{"compound": "CuSi2P3", "space_group": "Imm2", "method": "DFT-HSE06", "net magnetic moment μ [Bohr magnetons per atom]": 0.00}
{"compound": "Hf₃Ta₃Ge₂Si", "space_group": "P4/nmm, #129", "method": "DFT-PBE", "formation energy per atom [eV per atom]": -0.58}